Computed values

Task: estimate the r2SCAN result for neutral gallium on the thallium site in LiTl2GaF6 (No. 164) (30-site supercell).
Answer: mean outward shift of the defect site's first shell of neighbours -0.006 Å and largest shift of a host atom 0.379 Å

Q: What does r2SCAN give for a neutral missing antimony atom (site 5 of 6) in In7AsSb6 (No. 160) (42-site supercell)?
A: The mean outward shift of the defect site's first shell of neighbours is -0.446 Å and the largest shift of a host atom is 0.598 Å.

Q: What does r2SCAN give for a neutral Te vacancy (next to 2 Cd and 2 Zn) in CdZn2Te3 (C2221) (24-atom cell)?
A: The mean outward shift of the defect site's first shell of neighbours is -0.113 Å and the largest shift of a host atom is 0.882 Å.

Task: estimate the r2SCAN result for a neutral missing scandium atom (6-fold site) in Sc5NCl8 (No. 12) (28-site supercell).
Answer: mean outward shift of the defect site's first shell of neighbours 0.097 Å and largest shift of a host atom 0.176 Å

Q: What does r2SCAN+D3(BJ) give for a neutral Sb vacancy (site 3 of 6) in Sb6Se2Te7 (Cm) (45-atom cell)?
A: The mean outward shift of the defect site's first shell of neighbours is 0.068 Å and the largest shift of a host atom is 0.509 Å.

Task: estimate the r2SCAN result for a neutral missing molybdenum atom in Mo3N2 (No. 15) (30-site supercell).
Answer: mean outward shift of the defect site's first shell of neighbours 0.062 Å and largest shift of a host atom 0.100 Å

Task: estimate the HSE06 result for a neutral missing titanium atom (site 2 of 2) in TiSi2C3 (No. 8) (48-site supercell).
Answer: mean outward shift of the defect site's first shell of neighbours -0.214 Å and largest shift of a host atom 0.928 Å

Q: What does PBEsol give for neutral palladium on the lutetium site in LuPdAs (No. 157) (27-site supercell)?
A: The mean outward shift of the defect site's first shell of neighbours is -0.014 Å and the largest shift of a host atom is 0.112 Å.

Task: estimate the r2SCAN result for a neutral missing nitrogen atom (site 2 of 6) in Hf3Zr4CN6 (No. 1) (28-site supercell).
Answer: mean outward shift of the defect site's first shell of neighbours 0.050 Å and largest shift of a host atom 0.077 Å

Task: estimate the r2SCAN result for a neutral Ir vacancy (13-fold site) in Ti2Ir6B (P4/mmm) (36-atom cell).
Answer: mean outward shift of the defect site's first shell of neighbours -0.914 Å and largest shift of a host atom 0.914 Å

Q: What does PBEsol give for neutral uranium on the copper site in UCu4Al8 (No. 139) (26-site supercell)?
A: The mean outward shift of the defect site's first shell of neighbours is 0.114 Å and the largest shift of a host atom is 0.737 Å.

Task: estimate the r2SCAN result for a neutral Ni vacancy (site 1 of 2) in MnNi6Zn (P4/mmm) (32-atom cell).
Answer: mean outward shift of the defect site's first shell of neighbours -0.018 Å and largest shift of a host atom 0.059 Å

Task: estimate the r2SCAN result for a neutral missing barium atom in Ba2Pd6BSb (No. 12) (30-site supercell).
Answer: mean outward shift of the defect site's first shell of neighbours -0.140 Å and largest shift of a host atom 0.395 Å

Q: What does r2SCAN give for neutral manganese on the sodium site (site 1 of 3) in Na2MnSiSe4 (No. 81) (32-site supercell)?
A: The mean outward shift of the defect site's first shell of neighbours is -0.225 Å and the largest shift of a host atom is 0.240 Å.

Q: What does r2SCAN give for a neutral missing oxygen atom (site 2 of 3) in Cs4Fe2O5 (No. 15) (44-site supercell) (remark: not the ground state)?
A: The mean outward shift of the defect site's first shell of neighbours is 0.278 Å and the largest shift of a host atom is 0.295 Å.

Q: What does r2SCAN give for neutral silicon on the nickel site (next to 10 Ni and 2 Si) in Ni8Si (No. 139) (27-site supercell)?
A: The mean outward shift of the defect site's first shell of neighbours is -0.014 Å and the largest shift of a host atom is 0.167 Å.

Task: estimate the r2SCAN result for neutral strontium on the niobium site in Sr3Nb4O12 (No. 204) (38-site supercell).
Answer: mean outward shift of the defect site's first shell of neighbours 0.278 Å and largest shift of a host atom 0.663 Å

Q: What does r2SCAN give for a neutral missing molybdenum atom in TaW2Mo (No. 44) (36-site supercell)?
A: The mean outward shift of the defect site's first shell of neighbours is -0.037 Å and the largest shift of a host atom is 0.072 Å.

Q: What does r2SCAN give for neutral lithium on the silicon site in Li2BaSiTe4 (No. 121) (32-site supercell)?
A: The mean outward shift of the defect site's first shell of neighbours is 0.186 Å and the largest shift of a host atom is 0.186 Å.

Q: What does r2SCAN give for a neutral missing oxygen atom (site 7 of 8) in CdZnO2 (No. 8) (32-site supercell)?
A: The mean outward shift of the defect site's first shell of neighbours is -0.168 Å and the largest shift of a host atom is 0.315 Å.

Task: estimate the PBEsol result for a neutral Pt vacancy in Rb2PtH6 (Fm-3m) (36-atom cell) (remark: doubtful: the result may have an error that comes from the set-up or the analysis).
Answer: mean outward shift of the defect site's first shell of neighbours -0.836 Å and largest shift of a host atom 2.648 Å

Task: estimate the r2SCAN result for a neutral C vacancy (site 3 of 3) in SnSi5C3Ge3 (Pmm2) (48-atom cell).
Answer: mean outward shift of the defect site's first shell of neighbours -0.056 Å and largest shift of a host atom 0.268 Å

Task: estimate the r2SCAN result for a neutral missing magnesium atom (site 2 of 3) in Mg5Zn3O8 (No. 10) (32-site supercell).
Answer: mean outward shift of the defect site's first shell of neighbours 0.110 Å and largest shift of a host atom 0.151 Å

Q: What does r2SCAN give for a neutral missing gold atom (12-fold site) in Au3Al2 (No. 166) (35-site supercell)?
A: The mean outward shift of the defect site's first shell of neighbours is -0.012 Å and the largest shift of a host atom is 0.151 Å.